[HSE] trirutile lithium hexafluorogermanate: theoretical smallest direct band-gap energy E_g,dir = 8.81 eV, density = 3.57 g/cm3, energy above the convex hull of competing phases = -54 meV atom⁻¹
[r²SCAN] GdAgF4 (space group I41/amd): ΔH_f = -3.29 eV per atom
[HSE] SrMg(CO3)2 (space group #148): theoretical smallest direct band-gap energy E_g,dir = 7.33 eV, density = 3.33 g/cm3, energy above the convex hull of competing phases = 3 meV atom⁻¹
[r²SCAN] manganese antimony telluride (MnSb2Te4) (space group #166): density = 6.07 g/cm3, energy above the convex hull of competing phases = 10 meV atom⁻¹, E_coh = 2.73 eV per atom
[GGA-PBE] cesium metatantalate (CsTaO3) (space group #12): ΔH_f = -2.60 eV per atom
[r²SCAN] CaCuP (space group P63/mmc): density = 4.07 g/cm3, energy above the convex hull of competing phases = -133 meV atom⁻¹, E_coh = 4.12 eV per atom, Fermi-level density of states = 0.04 per eV per atom
[HSE] LuPaO4 (space group #141): theoretical smallest direct band-gap energy E_g,dir = 4.50 eV
[r²SCAN] LiBH4 (space group R3m): total magnetic moment per atom = 0.00 μB/atom
[r²SCANh] BaSrTiTcO6 (space group #216): ΔH_f = -2.96 eV per atom
[r²SCAN+rVV10] Ta (space group Im-3m): density = 16.80 g/cm3, E_coh = 8.34 eV per atom, Fermi-level density of states = 1.212 per eV per atom [expt.: density = 16.6 g/cm³ (cubic), cohesive energy = 186.8 kcal/mol (298 K)]
[r²SCANh] ordered MgHf0.5Ti0.5O3 (space group #146): theoretical band-gap energy = 5.07 eV
[PBEsol+U+V] Al3CrO6 (space group R3), element: Cr: mean Hubbard parameter U from linear-response calculations = 6.33 eV, average intersite interaction V with the ligands from linear-response theory = 0.93 eV, d-state share of the valence band edge calculated with PBEsol+U+V = 10 %
[r²SCAN] Li2B11C3 (space group #6): density = 2.43 g/cm3, energy above the convex hull of competing phases = 170 meV atom⁻¹, E_coh = 5.97 eV per atom, Fermi-level density of states = 0.16 per eV per atom
[HSEsol] CsAg3S2 (space group #164): ΔH_f = -0.50 eV per atom
[r²SCAN] Ag7Fe2O2Cl9 (space group I4/mmm): ΔH_f = -0.86 eV per atom
[r²SCAN] HfTaB4 (space group #191): bulk elastic modulus = 286 GPa